First-principles data

* amorphous SiO2 with 4.1 OH per nm², reaction O-H* + MoO2Br2 → O-MoO2Br* + HBr at a full inhibitor layer of (dimethylamino)trimethylsilane (bound by SiMe3(NMe2) + H* → SiC3H9* + C2H7N; 2.8 per nm²), less one molecule per cell,, 1.45 nm² cell: ωB97M-V//r2SCAN+rVV10 (remark: not checked against measurements; one patch of a glass that a learned potential made; the slab has a lower form) transition-state energy (relative to the separated reactants) 0.33 eV, activation barrier (from the adsorbed state) 0.90 eV, shift of the transition-state energy by the inhibitor (inhibited less uninhibited surface, each at its best site) 0.31 eV, reaction energy (from the separated reactants to the adsorbed products) -0.23 eV, reaction energy (from the separated reactants to the separated products) 0.12 eV
* amorphous Si₃N₄ film surface with NH₂ and NH site densities of 4.3 and 4.3 nm⁻², respectively, reaction N-H* + Ru(EtCp)2 → N-Ru(EtCp)* + EtCpH (Ru(EtCp)2 = bis(ethylcyclopentadienyl)ruthenium) at a full inhibitor layer of benzotriazole (bound by benzotriazole + NH2* → C6H4N3* + NH3; 3.4 per nm²), cell footprint 1.16 nm²: HSE06-D3(BJ)//r2SCAN+rVV10 (remark: not checked against measurements; a structure isn't fully relaxed; from a constrained structure, not a true saddle; its edge-sharing tetrahedra may be unusually reactive; one patch of a glass that a learned potential made; the slab has a lower form) transition-state energy (relative to the separated reactants) 6.07 eV, activation barrier (from the adsorbed state) 6.81 eV, shift of the transition-state energy by the inhibitor (inhibited less uninhibited surface, each at its best site) 4.39 eV
* bare ruthenium(0001), reaction Ru(tmm)(CO)3 → C7H5O3Ru* + H* (by C-H scission; Ru(tmm)(CO)3 = tricarbonyl(trimethylenemethane)ruthenium) at a full inhibitor layer of ethanol (bound by EtOH → C2H5O* + ½ H2; 5.7 per nm²), less one molecule per cell,, cell footprint 1.57 nm²: r2SCAN+rVV10 (remark: not checked against measurements; the inhibitors move aside, over an unknown barrier) transition-state energy (relative to the separated reactants) 0.23 eV, activation barrier (from the adsorbed state) 0.65 eV, shift of the transition-state energy by the inhibitor (inhibited less uninhibited surface, each at its best site) 3.86 eV
* amorphous Al2O3 with 7.2 OH per nm², reaction [C2H5O]* + Ru(EtCp)2 → EtCp* + [C2H5O]Ru(EtCp) (Ru(EtCp)2 = bis(ethylcyclopentadienyl)ruthenium) at a full inhibitor layer of ethanol (bound by EtOH + OH* → C2H5O* + H2O; 5.4 per nm²), 1.11 nm² cell: rev-vdW-DF2//r2SCAN+rVV10 (remark: not checked against measurements; from a constrained structure, not a true saddle; one patch of a glass that a learned potential made; the slab has a lower form) transition-state energy (relative to the separated reactants) 4.22 eV, activation barrier (from the adsorbed state) 4.88 eV